| compound | system | functional | remark | ¹⁷O quadrupolar coupling constant C_Q [MHz] | η (EFG) |
|---|---|---|---|---|---|
| a-InGaZnO4 (low density, 4.75 g/cc) | O atom (bonded to 2 In and 2 Zn at 1.99 to 2.40 Å), defect-free, quenched sample 5 | r2SCAN meta-GGA | such values missed their lab check; a learned potential made the glass | 2.85 | 0.55 |